DFT results

bare Cu(111), Si atom (bonded to O and 3 C) of intact adsorbed SiMe3(OH), coverage 1.14 per nm² by PBEsol ΔSCF on r2SCAN+rVV10 geometries (remark: not checked against measurements; the hole is probably overscreened in this small cell) -> core-level Si 2p3/2 binding-energy shift (relative to Si bonded to O and 3 C in gaseous SiMe3(OH), after adding the adsorbate-free surface's work function) -0.35 eV